DFT results

[DD-RSH-CAM] Li8N2Te [I41md], F on Te's site: transition level ε(+1/0) measured from the VBM = 2.07 eV, donor ionization energy (+1/0) = 1.91 eV, acceptor ionization energy (0/−1) = 2.69 eV, transition level ε(0/−1) measured down from the CBM = 1.29 eV
[r²SCAN+rVV10 with HSE06 band edges] beta-GaS [P63/mmc], F on S's site: ZPL for capture of a valence-band hole (initial charge state 0) = 1.20 eV, relaxation energy E_rel (hole capture, initial charge 0) = 0.59 eV, avg. phonon energy (h⁺ capture at q = 0) = 24 meV, S (Huang–Rhys, lower bound) for h⁺ capture at q = 0 = 24.7, classical barrier ΔEb for non-radiative hole capture in the 0 charge state = 0.16 eV, peak emission energy Eem for hole capture at charge 0 (if radiative) = 0.61 eV
[r²SCAN+U] 2H-AgCoO2 [P6_3/mmc]: enthalpy of formation = -0.94 eV per atom
[r²SCAN+rVV10 with HSE06 band edges] Ga2GeTe [I-42d], Te self-interstitial, in the growth environment that most promotes this defect (remark: further charges may be stable): formation energy for EF in the middle of the band gap = 3.17 eV
[r²SCAN+rVV10 with HSE06 band edges] ordered Mg0.25Hg0.75Te [P-43m], antisite Te on the Hg sublattice: zero-phonon energy for electron capture at a centre of charge +1 = 0.46 eV, Franck–Condon relaxation energy on electron trapping by the +1 charge state = 0.50 eV, average vibrational quantum for electron capture by a centre of charge +1 = 13 meV, configuration-coordinate crossing-point barrier for electron capture by the +1 charge state = 0.00 eV
[DFT (r2SCAN)] GaNiTb(001) surface [Pnma], terminated by Tb over Ni: work function φ = 3.06 eV
[DFT (r2SCAN)] MoP [P-6m2], dilute Sn solute (remark: it replaces P): enthalpy of solution at saturation = 1.84 eV, volume change = 10.2 Å³ per solute atom
[DFT (r2SCAN)] CaLiSi2(102) surface [Pnma], terminated by Ca over Ca and Li: Δz of surface Ca (positive away from the slab center) = -0.31 angstrom
[r²SCAN with HSE06 band edges] BaMg3(CO3)4 [R32], La on Ba's site (remark: further charges may be stable): transition level ε(+1/−1) measured from the VBM = 4.99 eV, transition level ε(+1/−1) measured down from the CBM = 1.83 eV, transition level ε(−1/−2) measured from the VBM = 5.84 eV, transition level ε(−1/−2) measured down from the CBM = 0.97 eV, transition level ε(−2/−3) measured from the VBM = 6.16 eV, transition level ε(−2/−3) measured down from the CBM = 0.65 eV
[DFT (r2SCAN)] bixbyite O3Sc2, defect pair of H at an interstitial site and a Sc-site vacancy: complex binding energy for (V(Sc)–H(i)) (q = 0) formed from V(Sc) (q = -1) + H(i) (q = +1) (energy cost of separating the pair) = 1.63 eV, complex binding energy for (V(Sc)–H(i)) (q = -2) formed from V(Sc) (q = -3) + H(i) (q = +1) (energy cost of separating the pair) = 1.99 eV, complex binding energy for (V(Sc)–H(i)) (q = -4) formed from V(Sc) (q = -3) + H(i) (q = -1) (energy cost of separating the pair) = -0.72 eV
[hybrid DFT (HSE06)] zinc-blende AsIn(110) surface, terminated by AsIn over AsIn, from the bulk band edges: E_vac − E_VBM = 5.20 eV; vs lab value: ionisation energy = 5.31 eV (single crystal, (110) face, 2.5e+15 carriers per cm³, 300 K, photoelectric emission)
[DFT (r2SCAN)] ordered In0.125Ga0.875N(001) surface [Cm], terminated by Ga2N2 over N, from the bulk band edges: electron affinity = 3.80 eV